{"formula": "ScK3Sb2Se6", "sg": "C2/m", "xc": "r²SCAN+rVV10", "Sc-site Vzz [×10²¹ V/m²]": 0.64, "EFG asymmetry parameter η at the Sc site": 0.20, "absolute value of the nuclear quadrupole coupling constant of scandium [MHz]": 3.43, "highest-frequency Sc NQR line [MHz]": 0.732, "Sb-site Vzz [×10²¹ V/m²]": -0.84, "EFG asymmetry parameter η at the Sb site": 0.03}
{"formula": "barium calcium magnesium fluoride Ba2CaMg3F12", "sg": "R-3m", "xc": "DFT (r2SCAN)", "Ba-site Vzz [×10²¹ V/m²]": -1.53, "EFG asymmetry parameter η at the Ba site": 0.00, "absolute value of the nuclear quadrupole coupling constant of barium [MHz]": 8.73, "highest-frequency Ba NQR line [MHz]": 4.37, "Ca-site Vzz [×10²¹ V/m²]": 4.31, "EFG asymmetry parameter η at the Ca site": 0.00}
{"formula": "RaCa2(CO3)2F2", "sg": "Cmcm", "xc": "DFT (r2SCAN)", "C-site Vzz [×10²¹ V/m²]": 3.07, "EFG asymmetry parameter η at the C site": 0.05, "F-site Vzz [×10²¹ V/m²]": -0.85, "EFG asymmetry parameter η at the F site": 0.45}
{"formula": "Y-Pd-Cu compound YPd3Cu2", "sg": "P6/mmm", "xc": "DFT (r2SCAN)", "Y-site Vzz [×10²¹ V/m²]": 4.33, "EFG asymmetry parameter η at the Y site": 0.00, "Pd-site Vzz [×10²¹ V/m²]": -10.4, "EFG asymmetry parameter η at the Pd site": 0.35, "absolute value of the nuclear quadrupole coupling constant of palladium [MHz]": 167, "highest-frequency Pd NQR line [MHz]": 48.8}
{"formula": "silver manganese chloride Ag4MnCl7", "sg": "P1", "xc": "r²SCAN+U", "Mn-site Vzz [×10²¹ V/m²]": 1.09, "EFG asymmetry parameter η at the Mn site": 0.75, "absolute value of the nuclear quadrupole coupling constant of manganese [MHz]": 8.67, "highest-frequency Mn NQR line [MHz]": 2.39}
{"formula": "OsRbOCl4", "sg": "C2/m", "xc": "r²SCAN+rVV10", "Rb-site Vzz [×10²¹ V/m²]": 3.55, "EFG asymmetry parameter η at the Rb site": 0.90, "absolute value of the nuclear quadrupole coupling constant of rubidium [MHz]": 11.5, "highest-frequency Rb NQR line [MHz]": 6.46, "O-site Vzz [×10²¹ V/m²]": 5.50, "EFG asymmetry parameter η at the O site": 0.14}
{"formula": "HgBa2Te2F2", "sg": "P-4m2", "xc": "r²SCAN+rVV10", "Ba-site Vzz [×10²¹ V/m²]": 6.71, "EFG asymmetry parameter η at the Ba site": 0.67, "absolute value of the nuclear quadrupole coupling constant of barium [MHz]": 38.3, "highest-frequency Ba NQR line [MHz]": 20.5, "Te-site Vzz [×10²¹ V/m²]": -36.6, "EFG asymmetry parameter η at the Te site": 0.55}
{"formula": "CuGa6Sb7Te8Cl24", "sg": "P-1", "xc": "r²SCAN+rVV10", "Cu-site Vzz [×10²¹ V/m²]": -7.81, "EFG asymmetry parameter η at the Cu site": 0.43, "absolute value of the nuclear quadrupole coupling constant of copper [MHz]": 41.5, "highest-frequency Cu NQR line [MHz]": 21.4}
{"formula": "CuGa2AsSe2", "sg": "I-4m2", "xc": "DFT (r2SCAN)", "Cu-site Vzz [×10²¹ V/m²]": -1.37, "EFG asymmetry parameter η at the Cu site": 0.00, "absolute value of the nuclear quadrupole coupling constant of copper [MHz]": 7.28, "highest-frequency Cu NQR line [MHz]": 3.64, "Ga-site Vzz [×10²¹ V/m²]": -3.03, "EFG asymmetry parameter η at the Ga site": 0.63}
{"formula": "Cs3YSb2", "sg": "Ibam", "xc": "r²SCAN+rVV10", "Y-site Vzz [×10²¹ V/m²]": -4.79, "EFG asymmetry parameter η at the Y site": 0.19, "Sb-site Vzz [×10²¹ V/m²]": 6.81, "EFG asymmetry parameter η at the Sb site": 0.24, "absolute value of the nuclear quadrupole coupling constant of antimony [MHz]": 89.4, "highest-frequency Sb NQR line [MHz]": 26.5}
{"formula": "rhodochrosite (MnCO3)", "xc": "r²SCAN+U", "O-site Vzz [×10²¹ V/m²]": 12.2, "EFG asymmetry parameter η at the O site": 0.95, "absolute value of the nuclear quadrupole coupling constant of oxygen [MHz]": 7.55, "highest-frequency O NQR line [MHz]": 2.01}
{"formula": "RbLiNpBr6", "sg": "P-31c", "xc": "r²SCAN+U", "Rb-site Vzz [×10²¹ V/m²]": -1.97, "EFG asymmetry parameter η at the Rb site": 0.00, "absolute value of the nuclear quadrupole coupling constant of rubidium [MHz]": 6.37, "highest-frequency Rb NQR line [MHz]": 3.19, "Li-site Vzz [×10²¹ V/m²]": 0.00, "Br-site Vzz [×10²¹ V/m²]": 10.8}
{"formula": "barium nickel germanide BaNi5Ge2", "sg": "Immm", "xc": "DFT (r2SCAN)", "Ba-site Vzz [×10²¹ V/m²]": -9.18, "EFG asymmetry parameter η at the Ba site": 0.35, "absolute value of the nuclear quadrupole coupling constant of barium [MHz]": 52.4, "highest-frequency Ba NQR line [MHz]": 26.7, "Ge-site Vzz [×10²¹ V/m²]": 3.81, "EFG asymmetry parameter η at the Ge site": 0.47}
{"formula": "CoGeTe3", "sg": "R-3", "xc": "r²SCAN+rVV10", "Co-site Vzz [×10²¹ V/m²]": 0.013, "EFG asymmetry parameter η at the Co site": 0.00, "absolute value of the nuclear quadrupole coupling constant of cobalt [MHz]": 0.132, "highest-frequency Co NQR line [MHz]": 0.028, "Ge-site Vzz [×10²¹ V/m²]": -7.13, "EFG asymmetry parameter η at the Ge site": 0.00}
{"formula": "ordered RhGa0.5Al0.5", "sg": "P4/mmm", "xc": "DFT (r2SCAN)", "Rh-site Vzz [×10²¹ V/m²]": -0.27, "EFG asymmetry parameter η at the Rh site": 0.00, "Ga-site Vzz [×10²¹ V/m²]": -0.83, "EFG asymmetry parameter η at the Ga site": 0.00, "absolute value of the nuclear quadrupole coupling constant of gallium [MHz]": 3.44, "highest-frequency Ga NQR line [MHz]": 1.72}
{"formula": "Cr-Fe-Al compound CrFe5Al6", "sg": "Cmmm", "xc": "DFT (r2SCAN)", "Cr-site Vzz [×10²¹ V/m²]": 5.23, "EFG asymmetry parameter η at the Cr site": 0.03, "absolute value of the nuclear quadrupole coupling constant of chromium [MHz]": 19.0, "highest-frequency Cr NQR line [MHz]": 9.49}